| crystal | space group | method | result | measured |
|---|---|---|---|---|
| L21 Co<sub>2</sub>SnTa | - | r2SCAN | ΔE vs. competing phases 88 meV per atom; electronic DOS g(E<sub>F</sub>) 0.25 per eV per atom | - |
| +1.5%-strained GaInSb<sub>2</sub> | - | golden rule on k·p from HSE with spin-orbit coupling, exact exchange interpolated by composition | second-order radiative rate coefficient B 0.261 10⁻¹⁰ cm³/s | - |
| ZnGeWO6 | P312 | HSE06 | calculated minimum vertical gap between the valence and conduction bands 3.99 eV | - |
| SrCu2O2 | I41/amd | HSE06 | calculated minimum vertical gap between the valence and conduction bands 3.19 eV | band gap 3.2 eV (p-type) |